We ran DFT-r2SCAN on In5 Ni11 (P2/m) and found that its average QTAIM charge of Ni is -0.21 e and its average QTAIM charge of In is 0.46 e.

When Mn1 Se3 Th1 (Cmcm) is calculated with DFT-r2SCAN, the average QTAIM charge of Mn is 1.18 e, the average QTAIM charge of Th is 2.23 e and the average QTAIM charge of Se is -1.14 e.

We ran DFT-r2SCAN on Ca1 La2 Pt9 (R-3m) and found that its average QTAIM charge of Ca is 1.48 e, its average QTAIM charge of La is 1.62 e and its average QTAIM charge of Pt is -0.52 e.

We ran DFT-r2SCAN on Cd1 O8 Sr1 Tc2 (I-4) and found that its average QTAIM charge of Sr is 1.68 e, its average QTAIM charge of Cd is 1.43 e, its average QTAIM charge of Tc is 2.43 e and its average QTAIM charge of O is -1.00 e.

We ran r2SCAN+rVV10 on Cd1 I6 Po1 (C2/m) and found that its average QTAIM charge of Cd is 0.88 e, its average QTAIM charge of Po is 1.17 e and its average QTAIM charge of I is -0.34 e.

We ran DFT-r2SCAN on Ca4 Mn1 N4 (P-1) and found that its average QTAIM charge of Ca is 1.41 e, its average QTAIM charge of Mn is 1.41 e and its average QTAIM charge of N is -1.77 e.

When Ge1 Ru3 Sc3 Si2 (P-62m) is calculated with DFT-r2SCAN, the average QTAIM charge of Sc is 1.58 e, the average QTAIM charge of Ru is -0.87 e, the average QTAIM charge of Ge is -0.18 e and the average QTAIM charge of Si is -0.98 e.

We ran DFT-r2SCAN on ZrCuGeAs (P4/nmm) and found that its average QTAIM charge of Zr is 1.60 e, its average QTAIM charge of Cu is -0.17 e, its average QTAIM charge of Ge is -0.81 e and its average QTAIM charge of As is -0.63 e.

When As1 Ba8 Pd3 (R-3m) is calculated with r2SCAN+rVV10, the average QTAIM charge of Ba is 0.86 e, the average QTAIM charge of Pd is -1.63 e and the average QTAIM charge of As is -1.87 e.

We ran r2SCAN+U on Ba1 Ni4 O16 Sr1 V4 (I-4c2) and found that its average QTAIM charge of Ba is 1.64 e, its average QTAIM charge of Sr is 1.69 e, its average QTAIM charge of Ni is 1.40 e, its average QTAIM charge of V is 2.26 e and its average QTAIM charge of O is -1.12 e.

When Hf8FeCo2 (C2/m) is calculated with DFT-r2SCAN, the average QTAIM charge of Hf is 0.80 e, the average QTAIM charge of Fe is -2.06 e and the average QTAIM charge of Co is -2.16 e.

When Ac1 K1 O8 S2 (P-1) is calculated with DFT-r2SCAN, the average QTAIM charge of K is 0.90 e, the average QTAIM charge of Ac is 2.48 e, the average QTAIM charge of S is 4.08 e and the average QTAIM charge of O is -1.44 e.

We ran r2SCAN+rVV10 on Cs1 S2 V1 (C2/c) and found that its average QTAIM charge of Cs is 0.82 e, its average QTAIM charge of V is 1.36 e and its average QTAIM charge of S is -1.09 e.

When Co3 Cu4 O12 Y1 (Im-3) is calculated with r2SCAN+U, the average QTAIM charge of Y is 2.29 e, the average QTAIM charge of Cu is 1.44 e, the average QTAIM charge of Co is 1.56 e and the average QTAIM charge of O is -1.06 e.

When Ca2 Li1 Pd3 (R-3m) is calculated with DFT-r2SCAN, the average QTAIM charge of Li is 0.84 e, the average QTAIM charge of Ca is 1.31 e and the average QTAIM charge of Pd is -1.16 e.

We ran DFT-r2SCAN on Ag3NbO4 (Pmn21) and found that its average QTAIM charge of Ag is 0.64 e, its average QTAIM charge of Nb is 2.67 e and its average QTAIM charge of O is -1.14 e.

When Ir1 Sr6 Zn1 (C2/m) is calculated with r2SCAN+rVV10, the average QTAIM charge of Sr is 0.87 e, the average QTAIM charge of Ir is -3.09 e and the average QTAIM charge of Zn is -2.16 e.

We ran DFT-r2SCAN on As4 Ca1 Co6 (P-6m2) and found that its average QTAIM charge of Ca is 1.33 e, its average QTAIM charge of Co is 0.13 e and its average QTAIM charge of As is -0.53 e.

When Lu2Co2Pb (Cmmm) is calculated with DFT-r2SCAN, the average QTAIM charge of Lu is 1.54 e, the average QTAIM charge of Co is -0.98 e and the average QTAIM charge of Pb is -1.12 e.

We ran DFT-r2SCAN on O6 Ra2 Sb1 Yb1 (Fm-3m) and found that its average QTAIM charge of Ra is 1.61 e, its average QTAIM charge of Yb is 2.15 e, its average QTAIM charge of Sb is 3.01 e and its average QTAIM charge of O is -1.40 e.

We ran DFT-r2SCAN on Au1 Mg2 Sr1 Zn1 (I4mm) and found that its average QTAIM charge of Sr is 1.38 e, its average QTAIM charge of Mg is 1.32 e, its average QTAIM charge of Au is -2.38 e and its average QTAIM charge of Zn is -1.64 e.

When Al2 Au1 Ba1 Pd1 (P4/nmm) is calculated with DFT-r2SCAN, the average QTAIM charge of Ba is 1.26 e, the average QTAIM charge of Pd is -1.61 e, the average QTAIM charge of Au is -2.40 e and the average QTAIM charge of Al is 1.38 e.

When clinopyroxene CaZnGe2O6 (C2/c) is calculated with DFT-r2SCAN, the average QTAIM charge of Ca is 1.64 e, the average QTAIM charge of Zn is 1.42 e, the average QTAIM charge of Ge is 2.45 e and the average QTAIM charge of O is -1.32 e.

We ran DFT-r2SCAN on Al4 Ni1 Sc5 (P4/mmm) and found that its average QTAIM charge of Sc is 1.33 e, its average QTAIM charge of Ni is -1.66 e and its average QTAIM charge of Al is -1.25 e.

We ran DFT-r2SCAN on Cu3 Sr2 Zn1 (Fmmm) and found that its average QTAIM charge of Sr is 1.34 e, its average QTAIM charge of Cu is -0.72 e and its average QTAIM charge of Zn is -0.52 e.

We ran DFT-r2SCAN on AcCu2Al (R-3m) and found that its average QTAIM charge of Ac is 1.46 e, its average QTAIM charge of Cu is -1.20 e and its average QTAIM charge of Al is 0.95 e.

We ran DFT-r2SCAN on Mo2FePt (P4/mmm) and found that its average QTAIM charge of Mo is 0.50 e, its average QTAIM charge of Fe is -0.19 e and its average QTAIM charge of Pt is -0.81 e.

When Ca7Ag3N2 (Cmmm) is calculated with DFT-r2SCAN, the average QTAIM charge of Ca is 1.32 e, the average QTAIM charge of Ag is -1.70 e and the average QTAIM charge of N is -2.08 e.

We ran r2SCAN+rVV10 on RbCeHgTe3 (Cmcm) and found that its average QTAIM charge of Rb is 0.80 e, its average QTAIM charge of Ce is 1.70 e, its average QTAIM charge of Hg is 0.01 e and its average QTAIM charge of Te is -0.84 e.

When La3CuAu2 (Cmmm) is calculated with DFT-r2SCAN, the average QTAIM charge of La is 1.41 e, the average QTAIM charge of Cu is -1.14 e and the average QTAIM charge of Au is -1.54 e.

When Cs2KGa9 (I-4m2) is calculated with DFT-r2SCAN, the average QTAIM charge of Cs is 0.66 e, the average QTAIM charge of K is 0.77 e and the average QTAIM charge of Ga is -0.23 e.

We ran DFT-r2SCAN on Au4 In1 Zn2 (R-3m) and found that its average QTAIM charge of Au is -0.51 e, its average QTAIM charge of Zn is 0.61 e and its average QTAIM charge of In is 0.80 e.